Computed values

When Al4AsSb3 in I-42m, tetragonal (+1.2% isotropic strain within the (001) plane) is calculated with DFT (PBEsol) (remark: doubtful), the static dielectric constant is 13.3.

When EuBi3 in P4/mmm (on the lattice of EuSn3) is calculated with optB88-vdW+U, the calculated band gap is 0.00 eV.